Computed values

1. zirconium cobalt phosphide (ZrCo$_2$P$_2$) [P-3m1], uniaxial strain ∥ [11-20]: +1%: HSE06 hybrid DFT frequency of the lowest Γ-point optical mode (negative values denote imaginary frequencies) 179.1 1/cm
2. Ge4SiC3 [P3m1]: MACE-MPA-0 (machine-learned potential) frequency of the lowest Γ-point optical mode (negative values denote imaginary frequencies) 42.25 1/cm